Simulation summary

[DSH] Tl2ZrCl4Br2 (space group C2/m): computed E_g = 5.23 eV
[DFT (LDA)] Sr₂IrAuC (space group P4/mmm, No. 123): computed E_g = 0.00 eV
[hybrid DFT (HSE06)] ZnSe, +2% (110) biaxial strain, out-of-plane dimension fixed: computed E_g = 2.18 eV [measured: unstrained ZnSe (zincblende, F-43m): band gap = 2.82 eV (0 K)]
[hybrid DFT (HSE06)] YTi2InC (space group P4/mmm): computed E_g = 0.00 eV